First-principles data

Crystal  Symmetry  Case  expt.  Functional  Remark  Result
monoclinic SnSi₂Ge₃  #12  -  -  SevenNet-0 (machine-learned potential)  -  B_0 52 GPa
(100)-oriented monoclinic Al₆AsSb₅ surface  #5  12.9 Å thin film  -  DFT (PBEsol)  -  specific surface energy 0.62 J m⁻²
(010)-oriented monoclinic CuAu₄Pd₃ surface  #12  8.0 Å thin film  -  DFT (PBEsol)  -  calculated band gap E_g 0.00 eV
YSc3Al2N6  C2/m  neutral Al-on-Sc antisite (site 2 of 2), 36-atom cell  -  r2SCAN meta-GGA  -  average outward breathing displacement of the defect's nearest neighbours -0.110 angstrom; maximum displacement of a host atom from its unrelaxed position 0.183 angstrom
monoclinic Ga₃AlTe₂SSe  #8  -  -  DFT-LDA  -  conduction-band effective mass 0.16 mₑ
Sn2O3  R-3  -  -  MVS  -  calculated band gap E_g 2.54 eV
PbSnSSe  P21/m  -  -  HSE12s  -  calculated band gap E_g 0.89 eV
monoclinic ZnRh₂Ca₂  #15  -  -  MACE-MPA-0 (machine-learned potential)  -  enthalpy of formation -0.47 eV atom⁻¹
monoclinic Ga₂O₃  -  substitutional Ta impurity at the Ga site (4-fold site), sublattice concentration 1/16  undoped Ga2O3 (C2/m): band gap = 4.8 eV (approximate)  DFT-LDA  doubtful: the moment doesn't fit the electron count, so bands are partly filled on this k-mesh  calculated max. energy gap near E_F 2.168 eV; calculated occupied-unoccupied gap 0.000 eV
trigonal Zn₂Ni₃Mn  #164  -  -  HSE12  -  calculated band gap E_g 0.00 eV
tetragonal Ge₅C₃  #121  -  -  PET-OMAD-S+D3(BJ) (machine-learned potential)  -  B_0 143 GPa
orthorhombic Sn₂Se₃Te  #31  -  -  rVV10  doubtful: it relaxed to a cell whose proportions differ from the given one's by over 8%; without LO-TO splitting  highest Γ-point phonon frequency 197 cm⁻¹